TPSSh gives AlInS2 (R3m) (on the lattice of ScInS2) (remark: doubtful: a control may not isolate what it is meant to, or may not be quite as described) a theoretical band gap of 0.64 eV.
evGW0@r²SCAN predicts that SrSO (Imm2) has a theoretical band gap of 3.76 eV.
PBEsol gives α-CsPbI3 (Pm-3m) a theoretical band gap of 1.20 eV.
PBEsol+U predicts that tetragonal BaCaMnO4 (I4mm) has a theoretical band gap of 0.65 eV.
HSE12 gives MgCdY6Zn4 (P4/mmm) a theoretical band gap of 0.00 eV.
HSE06 predicts that tetragonal Sc2OS2 (P4/nmm) ((001) in-plane biaxial strain of +2.4%) has a theoretical band gap of 0.79 eV.
HSE06 predicts that HfSn2SiO8 (Pmmn) has a theoretical band gap of 3.72 eV.
r²SCAN+D3(BJ)-ATM predicts that monoclinic C6H4S4 (P21/c) (pressure: 3 GPa) has a theoretical band gap of 1.11 eV.
HSE06 gives monoclinic MgV2P2O10 (C2/m) (+2% uniaxial deformation along [010], cell otherwise fixed) a theoretical band gap of 3.67 eV.
r²SCAN-L gives MnFe5CoNi (Immm) a theoretical band gap of 0.00 eV.
HISS+SOC predicts that monoclinic Ti8MnWCo2 (C2/m) has a theoretical band gap of 0.00 eV.
PBEsol+D3 predicts that Ga7AlSe5S3 (P3m1) (+4.5% shear strain between [1-100] and [11-20]) has a theoretical band gap of 1.14 eV.